Calculated properties

monoclinic HfO2 (No. 14), niobium–nitrogen defect pair (Nb_Hf–N_O), charge 0, on the O site with 4 Hf at 2.14 to 2.25 Å, atom: Nb with 1 N at 1.94 Å and 6 O at 1.98 to 2.24 Å, part of the defect
functional: PBEsol ΔSCF on r2SCAN geometries
remark: such values missed their lab check, which had only other elements
Nb 3d binding energy minus that of niobium substituting for hafnium in charge state +1: -0.91 eV